Computed values

Al₄Cu₂Ag (space group R3̄m, #166), under 2 GPa pressure by DFT-PBEsol → volume 14 Å³ per atom
BaV2HfO6 (space group P4/mmm) by r2SCAN-L → net moment 0.4 μB per atom
SrAg3Ga2 (space group P6/mmm) by AM05 → energy of formation -0.3 eV per atom
GaIn₃Pt₄ (space group I4/mmm, #139) by DFT-PBEsol → lattice constant a 4.489 Å, lattice constant c 13.35 Å, density 14.75 g/cm³, mean distance to the nearest neighbour 2.763 Å
TiW₂Se₆ (space group P6̄m2, #187) by optB86b-vdW (remark: doubtful: it includes the strain energy of another functional's geometry) → energy of formation -0.7 eV per atom
ZrIn₂Cl₆ (space group P3̄1m, #162) by vdW-DF-cx (remark: without LO-TO splitting) → top optical phonon 305 cm⁻¹
AuRbCs₄O₂Te (space group P4/mmm, #123) by DFT-r2SCAN → elastic constant C33 44.84 GPa, elastic constant C44 6.52 GPa, Poisson's ratio (Hill average) 0.313, longitudinal speed of sound in a polycrystal 2.593 km/s, transverse speed of sound in a polycrystal 1.353 km/s, elastic Debye temperature 133.8 K
In₂CoCa (space group Cmcm, #63) by vdW-DF → density of states within about 0.2 eV of the Fermi level 0.824 states/eV per atom